According to r2SCAN+rVV10, monoclinic Y3Se2S2 [C2/m] has a ⟨q_Bader⟩(Y) of 1.89 e, a ⟨q_Bader⟩(Se) of -1.33 e and a ⟨q_Bader⟩(S) of -1.51 e.